compound  symmetry  system  functional  result
rhombohedral BaIrSb2  R-3m  -  r²SCAN+rVV10  nearest neighbours (Ir–Sb) 2.72 Å; nearest neighbours (Ba–Sb) 3.38 Å
Eu2RuH6  Fm-3m  -  r2SCAN meta-GGA  electrons per atom (filled shells, Eu 5d) 1.3; band centre from the valence band top (filled shells, Eu 5d) -4.76 eV; electrons per atom (filled shells, Eu 4f) 6.9; band centre from the valence band top (filled shells, Eu 4f) -0.13 eV; electrons per atom (filled shells, Ru 4d) 7.4; band centre from the valence band top (filled shells, Ru 4d) -3.40 eV
LaAgGeTe3  P21/m  -  r²SCAN+rVV10  electron mass (along b) 0.41 m_e; electron mass (at 16° from the normal to the bc plane) 0.50 m_e; electron mass (at 16° from c) 0.69 m_e
La2CuGa  Pmmn  -  r2SCAN meta-GGA  states at the Fermi level 0.59 per eV per atom
trigonal Pd2SnS3  P-3m1  119Sn Mössbauer spectrum  r2SCAN meta-GGA  isomer shift against CaSnO3 or SnO2 (Sn) 2.94 mm/s; quadrupole splitting (Sn) 0.85 mm/s; field gradient Vzz (Sn) -10.2 ×10²¹ V/m²; field gradient's asymmetry (Sn) 0.00
monoclinic Sr3Ag7Sb4  C2/m  121Sb Mössbauer spectrum  r2SCAN meta-GGA  mean isomer shift against InSb 0.73 mm/s
hexagonal YRh2  P63/mmc  -  r2SCAN meta-GGA  states at the Fermi level 0.60 per eV per atom
orthorhombic C3H9F6N3O2V2  P2221  -  HSE06 hybrid DFT  sizes of the largest moments within atomic spheres (V) 0.72 μB; sizes of the largest moments within atomic spheres (O) 0.11 μB
Na3Ba2NpSe6  C2/m  -  HSE06 hybrid DFT  computed least direct gap 1.15 eV
tetragonal ScRh2Cu  P4/mmm  -  r2SCAN meta-GGA  resistivity times mean free path along worst axis 10.5 ×10⁻¹⁶ Ω m²; spin polarisation of current -3 %
monoclinic C2HAgN4O2  P21/c  -  r²SCAN+rVV10  electrons per atom (filled shells, N 2p) 3.1; band centre from the valence band top (filled shells, N 2p) -5.53 eV; electrons per atom (filled shells, H 1s) 0.7; band centre from the valence band top (filled shells, H 1s) -7.12 eV
monoclinic Cu2NpI6  C2/m  -  r²SCAN+U+rVV10  electrons per atom (filled shells, Cu 3d) 9.8; band centre from the Fermi level (filled shells, Cu 3d) -2.49 eV; electrons per atom (filled shells, Np 6d) 2.1; electrons per atom (filled shells, Np 5f) 4.1; band centre from the Fermi level (filled shells, Np 5f) -1.05 eV; electrons per atom (filled shells, I 5p) 5.2